First-principles data

We ran RPBE on AgYOTe (P3m1) and found that its electronic DOS in a window of about ±0.2 eV centered on the Fermi energy is 0.269 states/eV per atom and its Fermi-surface average of v_F is 2.879 10⁵ m/s.
We ran PBE+D3(BJ) on InTe (P63/mmc) (+1.5% uniaxial strain along [11-20], other dimensions held) (remark: without LO-TO splitting) and found that its ω_max(Γ) is 200 cm-1.